First-principles data

r2SCAN gives Pd5Cu2Au5 in C2/m a ⟨q_Bader⟩(Pd) of 0.00 e, a ⟨q_Bader⟩(Cu) of 0.40 e and a ⟨q_Bader⟩(Au) of -0.16 e.

r2SCAN+rVV10 gives LiCl·2H2O in P21/c a ⟨q_Bader⟩(Li) of 0.91 e, a ⟨q_Bader⟩(O) of -1.27 e, a ⟨q_Bader⟩(H) of 0.60 e and a ⟨q_Bader⟩(Cl) of -0.79 e.

r2SCAN+rVV10 predicts that BaPdZrTe3 in P21/m has a ⟨q_Bader⟩(Ba) of 1.35 e, a ⟨q_Bader⟩(Pd) of -0.37 e, a ⟨q_Bader⟩(Zr) of 1.75 e and a ⟨q_Bader⟩(Te) of -0.91 e.

r2SCAN gives In2GaSn in P4/mmm a ⟨q_Bader⟩(In) of 0.07 e, a ⟨q_Bader⟩(Ga) of -0.07 e and a ⟨q_Bader⟩(Sn) of -0.07 e.

r2SCAN predicts that BaFeN3 in Cmcm has a ⟨q_Bader⟩(Ba) of 1.50 e, a ⟨q_Bader⟩(Fe) of 1.26 e and a ⟨q_Bader⟩(N) of -0.92 e.

r2SCAN predicts that Ta2Mn3Fe in P63/mmc has a ⟨q_Bader⟩(Ta) of 0.75 e, a ⟨q_Bader⟩(Mn) of -0.30 e and a ⟨q_Bader⟩(Fe) of -0.60 e.

r2SCAN gives iridium trioxide in R-3c a ⟨q_Bader⟩(Ir) of 2.29 e and a ⟨q_Bader⟩(O) of -0.76 e.

r2SCAN+rVV10 predicts that La6RuI10 in P-1 has a ⟨q_Bader⟩(La) of 1.55 e, a ⟨q_Bader⟩(Ru) of -2.41 e and a ⟨q_Bader⟩(I) of -0.69 e.